First-principles data

- WO₂F₂ in Pmc2₁, No. 26, n-type conduction: HSE06 with spin–orbit coupling S (900 K, doping 1e+18 cm⁻³) -646 uV/K, S (900 K, doping 1e+19 cm⁻³) -447 uV/K, S (900 K, doping 1e+20 cm⁻³) -249 uV/K, S (900 K, doping 1e+21 cm⁻³) -68 uV/K
- rhombohedral As₂Te₃, n-type conduction: r²SCAN with spin–orbit coupling (remark: The undoped crystal's own electrons and holes change the coefficient by 10 μV/K or more up to 10¹⁸ per cm³ at 300 K, up to 10¹⁹ at 600 K and up to 10²⁰ at 900 K, and the second set's often at heavier doping and lower temperature too. Those values hang on the gap, and on giving electrons and holes the same relaxation time. r2SCAN usually makes a gap too narrow. HSE06 gives these bands a gap of 0.38 eV) S (900 K, doping 1e+18 cm⁻³) -61 uV/K, S (900 K, doping 1e+19 cm⁻³) -103 uV/K, S (900 K, doping 1e+20 cm⁻³) -218 uV/K, S (900 K, doping 1e+21 cm⁻³) -129 uV/K
- Ga₂CaS₄ in Cccm, No. 66, n-type conduction: HSE06 with spin–orbit coupling S (900 K, doping 1e+18 cm⁻³) -664 uV/K, S (900 K, doping 1e+19 cm⁻³) -466 uV/K, S (900 K, doping 1e+20 cm⁻³) -271 uV/K, S (900 K, doping 1e+21 cm⁻³) -98 uV/K
- Ga₂P₃O₉F₃ in P6₃/m, No. 176, holes: HSE06 with spin–orbit coupling (remark: The holes are so heavy that they may hop rather than move in bands, which the calculation assumes) S (900 K, doping 1e+18 cm⁻³) 884 uV/K, S (900 K, doping 1e+19 cm⁻³) 686 uV/K, S (900 K, doping 1e+20 cm⁻³) 488 uV/K, S (900 K, doping 1e+21 cm⁻³) 290 uV/K
- Cs2PdAs2 in Cmcm, electrons: HSE06 with spin–orbit coupling S (900 K, doping 1e+18 cm⁻³) -722 uV/K, S (900 K, doping 1e+19 cm⁻³) -528 uV/K, S (900 K, doping 1e+20 cm⁻³) -331 uV/K, S (900 K, doping 1e+21 cm⁻³) -141 uV/K
- Zr₃O₃N₂ in Cm, No. 8, holes: r²SCAN with spin–orbit coupling S (900 K, doping 1e+18 cm⁻³) 799 uV/K, S (900 K, doping 1e+19 cm⁻³) 600 uV/K, S (900 K, doping 1e+20 cm⁻³) 402 uV/K, S (900 K, doping 1e+21 cm⁻³) 204 uV/K
- brannerite V₂CdO₆, holes: r²SCAN with spin–orbit coupling S (900 K, doping 1e+18 cm⁻³) 776 uV/K, S (900 K, doping 1e+19 cm⁻³) 577 uV/K, S (900 K, doping 1e+20 cm⁻³) 380 uV/K, S (900 K, doping 1e+21 cm⁻³) 191 uV/K
- Bi₂Ge₂Te₅ in R3m, No. 160, n-type conduction: r²SCAN with spin–orbit coupling (remark: The undoped crystal's own electrons and holes change the coefficient by 10 μV/K or more up to 10²⁰ per cm³ at 300 K, up to 10²⁰ at 600 K and up to 10²¹ at 900 K, and the second set's often at heavier doping and lower temperature too. Those values, of which some even have their sign reversed, hang on the overlap, and on giving electrons and holes the same relaxation time. r2SCAN can close a real gap. HSE06 gives these bands no gap) S (900 K, doping 1e+18 cm⁻³) -27 uV/K, S (900 K, doping 1e+19 cm⁻³) -30 uV/K, S (900 K, doping 1e+20 cm⁻³) -60 uV/K, S (900 K, doping 1e+21 cm⁻³) -99 uV/K
- PtAgF₅ in C2/c, No. 15, n-type conduction: HSE06 with spin–orbit coupling S (900 K, doping 1e+18 cm⁻³) -791 uV/K, S (900 K, doping 1e+19 cm⁻³) -593 uV/K, S (900 K, doping 1e+20 cm⁻³) -394 uV/K, S (900 K, doping 1e+21 cm⁻³) -191 uV/K
- Ga₂Ca₅Sb₆ in Pbam, No. 55, holes: HSE06 with spin–orbit coupling S (900 K, doping 1e+18 cm⁻³) -26 uV/K, S (900 K, doping 1e+19 cm⁻³) 48 uV/K, S (900 K, doping 1e+20 cm⁻³) 192 uV/K, S (900 K, doping 1e+21 cm⁻³) 36 uV/K
- ZrAl3-type Pd3Tl in I4/mmm, holes: r²SCAN with spin–orbit coupling (remark: The undoped crystal's own electrons and holes change the coefficient by 10 μV/K or more up to 10²¹ per cm³ at 300 K, up to 10²¹ at 600 K and up to 10²¹ at 900 K, and the second set's often at heavier doping and lower temperature too. Those values, of which some even have their sign reversed, hang on the overlap, and on giving electrons and holes the same relaxation time) S (900 K, doping 1e+18 cm⁻³) -12 uV/K, S (900 K, doping 1e+19 cm⁻³) -12 uV/K, S (900 K, doping 1e+20 cm⁻³) -11 uV/K, S (900 K, doping 1e+21 cm⁻³) -3 uV/K
- BeHg₃Te₄ in P4̄3m, No. 215, n-type conduction: r²SCAN with spin–orbit coupling (remark: The undoped crystal's own electrons and holes change the coefficient by 10 μV/K or more up to 10¹⁸ per cm³ at 600 K and up to 10¹⁸ at 900 K, and the second set's often at heavier doping and lower temperature too. Those values hang on the gap, and on giving electrons and holes the same relaxation time. r2SCAN usually makes a gap too narrow. HSE06 gives these bands a gap of 0.63 eV) S (900 K, doping 1e+18 cm⁻³) -151 uV/K, S (900 K, doping 1e+19 cm⁻³) -137 uV/K
- GaAg₉S₆ in P1, No. 1, n-type conduction: HSE06 with spin–orbit coupling S (900 K, doping 1e+18 cm⁻³) -395 uV/K, S (900 K, doping 1e+19 cm⁻³) -216 uV/K, S (900 K, doping 1e+20 cm⁻³) -79 uV/K
- Zn₄O₃S in I4̄2m, No. 121, holes: HSE06 with spin–orbit coupling S (900 K, doping 1e+18 cm⁻³) 825 uV/K, S (900 K, doping 1e+19 cm⁻³) 627 uV/K, S (900 K, doping 1e+20 cm⁻³) 429 uV/K, S (900 K, doping 1e+21 cm⁻³) 235 uV/K
- MnRbO₄ in Pnma, No. 62, n-type conduction: HSE06 with spin–orbit coupling (remark: The electrons are so heavy that they may hop rather than move in bands, which the calculation assumes) S (900 K, doping 1e+18 cm⁻³) -850 uV/K, S (900 K, doping 1e+19 cm⁻³) -651 uV/K, S (900 K, doping 1e+20 cm⁻³) -453 uV/K, S (900 K, doping 1e+21 cm⁻³) -254 uV/K
- chalcopyrite ZnGeP₂ in I4̄2d, No. 122, n-type conduction: HSE06 with spin–orbit coupling S (900 K, doping 1e+18 cm⁻³) -683 uV/K, S (900 K, doping 1e+19 cm⁻³) -486 uV/K, S (900 K, doping 1e+20 cm⁻³) -296 uV/K, S (900 K, doping 1e+21 cm⁻³) -144 uV/K